Computed values

| compound | symmetry | theory | states at the Fermi level [per eV per atom] |
|---|---|---|---|
| monoclinic Sn2InPd | P2_1/m | r2SCAN meta-GGA | 0.41 |
| monoclinic Al2Ga2Mg7 | C2/m | r2SCAN meta-GGA | 0.36 |
| tetragonal BiCa3Te4 | I4/mmm | r2SCAN+rVV10 | 0.097 |
| trigonal In2Zn2Pd4Ba3 | P-3m1 | r2SCAN meta-GGA | 0.36 |